At the DFT-HSE06 level, Ni2PdIn [P4/mmm] (on the lattice of Ni2AuIn) (remark: doubtful; without LO-TO splitting) shows a maximum zone-center phonon frequency (no LO-TO splitting) of 228 1/cm. At the DD-RSH-CAM+SOC level, RbScTe2 [R-3m] ([1-100] axis strained uniaxially by +0.5%) shows a computed electronic band gap of 1.7 eV. At the DFT-r2SCAN level, Ag2HgSiS2Se2 [Fmm2] (remark: without LO-TO splitting) shows a maximum zone-center phonon frequency (no LO-TO splitting) of 480 1/cm. At the DFT-HSE06 level, CrMoSi4C6 [P3m1] shows a ΔH_f of 0.1 eV per atom. At the DFT (LDA) level, Sc2VAlN [P4/mmm] shows a volume of 15 Å^3/atom. According to SevenNet-l3i5 (machine-learned potential), BaZrAs2O8 [P-3m1] has a ΔH_f of -2.1 eV per atom. According to MACE-MPA-0 (machine-learned potential), InGa6P7 [R3m] ((0001) biaxial strain, ε = -1%) has a volume of 21 Å^3/atom. According to DFT-PBEsol, YInS3 [Pnma] (remark: doubtful) has a m_h* (harmonic average over directions) of 0.573 m₀. According to PBE0, Cu4Zn2Si2Se5S3 [P1] (under +6.75% shear between [001] and [100]) has a computed electronic band gap of 2.7 eV. According to DFT-PBEsol, gallium tantalate [Cmmm] (remark: doubtful: two programs disagree under PBEsol) has a static dielectric constant ε_0 of 43. According to DFT-r2SCAN, GaAlIn2As2PSb [Pm] has a ρ of 4.932 g/cm³, a mean distance to the closest neighbouring atom of 2.511 angstrom, a length of lattice vector a of 7.300 angstrom, a cell parameter along the b axis of 4.225 angstrom, a c-axis length of 7.305 angstrom and a β angle of the conventional unit cell of 110.0 degrees. At the DFT-HSE06 level, BeCu2GeTeSe3 [P1] shows a volume of 22 Å^3/atom. According to DFT-HSE06, Hf3Se [Cmcm] (cell parameters taken from Ti3Se) has a computed electronic band gap of 0.0 eV. According to DFT-r2SCAN, Ca2ZnH3O3F3 [Cm] has a ρ of 2.832 g/cm³, a mean distance to the closest neighbouring atom of 1.474 angstrom, a length of lattice vector a of 5.958 angstrom, a cell parameter along the b axis of 10.25 angstrom, a c-axis length of 5.268 angstrom and a β angle of the conventional unit cell of 112.5 degrees. According to DFT-r2SCAN, MgHfPtZn [F-43m] (at 10 GPa) has a volume of 16 Å^3/atom. At the MACE-MPA-0 (machine-learned potential) level, Ir7Rh2 [P-31m] (remark: without LO-TO splitting) shows a maximum zone-center phonon frequency (no LO-TO splitting) of 202 1/cm.